{"formula": "reaction RuO(cymene)* → RuO* + cymene* on Ru(10-15)", "case": "cymene: p-cymene", "xc": "rev-vdW-DF2", "remark": "this method missed its lab check; a bond is so stretched that an adsorbate may be little more than its pieces; the path may not begin at the reactant's pose", "activation barrier from the adsorbed reactant [eV]": 0.24}